First-principles data

Calculations on ordered Cd0.75Zn0.25S0.75Te0.25 (#6) with rMS-RPBEl yield a formation energy per atom of -0.54 eV per atom.

With PBEsol+DMFT, we obtain for CoSnF6 (R-3) a maximum PM-phase persistent d-shell moment of 2.923 Bohr magnetons and a max. instantaneous d moment of 2.936 Bohr magnetons.